Simulation summary

Ca₃ZnO₄ [P4/mmm] by SevenNet-l3i5 (machine-learned potential) → shear modulus (Hill average) 67.70 GPa, Young's modulus (Hill average) 168.3 GPa, elastic constant C11 195.1 GPa, elastic constant C12 60.71 GPa, elastic constant C13 66.09 GPa, elastic constant C33 207.8 GPa